Computed values

Compound  Symmetry  Case  Functional  Remark  Work function φ [eV]
NbW3S7Se  Cm  free-standing 2D crystal, thickness of 2 layers  rev-vdW-DF2  doubtful  6.0
Sn4S5  I4/m  (001) surface, 5.5 Å film  HSE06  -  4.7
ZrPd3  I4/mmm  (100) surface, film thickness 7.9 Å  HSE06  -  4.1
Ag2MoBr6  -  neutral Ag-on-Mo antisite in a sheet, 36-atom cell  HSE03  doubtful: this k-mesh is coarse for a metal  6.6
Zr8Cu  I4/mmm  (001) surface, film thickness 4.2 Å  vdW-DF3-opt2  -  3.9
Mg2NiSi  P6_3/mmc  (11-20) surface, film thickness 10.2 Å  LDA  -  4.2
ZrWSi  -  thin (001)-oriented layer, around 8 Å in thickness, indices relative to the ordered structure's axes  PBEsol  -  4.2
Ru3PtNi2  Pmma  (100) surface, film thickness 3.7 Å  SOGGA  -  5.1
VIr8  -  thin (110)-oriented layer, slab thickness ca. 11 Å, Miller indices {100} in the underlying cubic lattice, Co substitution at the outermost Ir positions  PBEsol  -  4.5
TaSnS4  C2/m  free-standing 2D crystal, 1L  rev-vdW-DF2  doubtful  5.9
YbGa2Al2  I4/mmm  (100) surface, film thickness 8.3 Å  PBEsol  -  4.2
Au4CuGa  Cmmm  (010) surface, 5.4 Å film  vdW-DF3-opt2  -  5.0
Sn3AsTe2  I4/mmm  (110) surface, film thickness 6.1 Å  r2SCAN  -  4.5
ZrTi4Ir  C2/m  (010) surface, film thickness 6.7 Å  HSE06  -  4.2
NiAs-type nickel polonide  -  (10-10) surface, film thickness 7.2 Å  r2SCAN  -  4.2
MgSc2Ir  -  thin (110)-oriented layer, film thickness ~9 Å, plane indexed on the ordered lattice, Rh replacing the outermost Ir atoms  mBEEF  -  3.7